DFT results

We ran PBEsol on Al₄Pt₂Mo₂Ti in C222, orthorhombic (under an applied pressure of 4 GPa) and found that its volume is 14.8 Å³ per atom.
When SrMg2Hg2 in I4/mmm is calculated with BLYP, the volume is 28.5 Å³ per atom.
When TiZr₃O₈ in P-43m, cubic (ε_biax = +2.4% in the (001) plane) is calculated with MN15-L, the theoretical band-gap energy is 4.22 eV.
When Bi₃CuAg₈ in P3m1, trigonal is calculated with optB88-vdW, the volume is 21.4 Å³ per atom.
When Pb₂Cu₂Mg₃P₄ in P-3m1, trigonal is calculated with PET-OMat-S (machine-learned potential), the compression modulus is 52 GPa.
When NbBiO₄ in P2/c, monoclinic is calculated with r2SCAN, the E_f is -2.34 eV/atom.
We ran HSE06 on WRu4NiAl2 in R-3m and found that its average DOS within approximately ±0.2 eV of the Fermi level is 0.455 states/eV per atom.
We ran r2SCAN on a 2D form of WTeO₆ and found that its average nearest-neighbor distance ⟨dNN⟩ is 1.837 Å, its out-of-plane distance between the outermost atoms is 6.466 Å, its cell length a is 3.741 Å, its lattice constant b is 3.751 Å and its ⟨d⟩ from the Te site to its 5 NNs is 1.922 Å.